MgScRhPd in F-43m, no. 216 by DFT-PBEsol → elastic constant C44 62.82 GPa, VRH Poisson's ratio 0.364, longitudinal sound speed in the polycrystalline material 4.970 km/s, isotropic aggregate V_S 2.301 km/s, Debye temperature (elastic) 307.3 K
CaSc4Ni5 in P4/mmm, no. 123 by MACE-MPA-0 (machine-learned potential) → elastic constant C44 33.21 GPa, VRH Poisson's ratio 0.308, longitudinal sound speed in the polycrystalline material 5.369 km/s, isotropic aggregate V_S 2.828 km/s, Debye temperature (elastic) 367.9 K
ScPtNiSn in F-43m, no. 216 by DFT-PBEsol → elastic constant C44 65.15 GPa, VRH Poisson's ratio 0.411
Fe2Mn in P-3m1, no. 164 by PET-OMat-S (machine-learned potential) → elastic constant C44 67.39 GPa, VRH Poisson's ratio 0.322, longitudinal sound speed in the polycrystalline material 5.894 km/s, isotropic aggregate V_S 3.021 km/s, Debye temperature (elastic) 450.7 K
chalcopyrite-type BeSiP2 by GAM → elastic constant C44 90.66 GPa, VRH Poisson's ratio 0.183, longitudinal sound speed in the polycrystalline material 8.886 km/s, isotropic aggregate V_S 5.536 km/s, Debye temperature (elastic) 711.9 K
Sc2LiAl2 in P4/mbm, no. 127 by PET-OMAD-S (machine-learned potential) → elastic constant C44 59.27 GPa, highest Γ-point phonon frequency of the simulation cell 433.4 cm^-1, VRH Poisson's ratio 0.320, longitudinal sound speed in the polycrystalline material 5.755 km/s, isotropic aggregate V_S 2.961 km/s, Debye temperature (elastic) 364.9 K
Cs2NiBr5 in I4mm, no. 107 by DFT-PBEsol → elastic constant C44 7.32 GPa, highest spin magnetic moment among all atomic sites 0.644 μ_B, VRH Poisson's ratio 0.287, longitudinal sound speed in the polycrystalline material 2.082 km/s, isotropic aggregate V_S 1.139 km/s, Debye temperature (elastic) 115.0 K
In5PAs2Sb2 in I-4m2, no. 119 by PET-OMat-S (machine-learned potential) → elastic constant C44 30.03 GPa, VRH Poisson's ratio 0.285, hardness (Vickers, empirical estimate) 3.343 GPa, longitudinal sound speed in the polycrystalline material 3.746 km/s, isotropic aggregate V_S 2.054 km/s, Debye temperature (elastic) 215.7 K